Calculations on CaAg<sub>2</sub>GeS<sub>4</sub> (I222) with PBEsol+D3(BJ) (remark: doubtful: it includes the strain energy of another functional's geometry) yield an energy of formation of -0.76 eV/atom.

Calculations on SnZrI<sub>4</sub>Cl<sub>2</sub> (P-1) with PBEsol yield an energy of formation of -1.14 eV/atom.

With HSE06+D3(BJ), we obtain for Pt<sub>3</sub>S<sub>5</sub>O (R3) an energy of formation of -0.47 eV/atom.

Calculations on LiZrIrGe (F-43m) with HSE06 yield an energy of formation of -0.93 eV/atom.